Calculated properties

bare Mo(211) surface, recoil ejection of Mo from the surface, kick along the outward normal to the Mo atom, which has 8 Mo-Mo bonds to the surface and is outermost, 0.97 nm² cell at 0 K by r²SCAN -> mean length of its Mo-Mo bonds to the surface (before the kick) 2.79 Å, Bader charge of the kicked Mo (before the kick) -0.14 e, mean Bader charge of the Mo bonded to it (before the kick) 0.02 e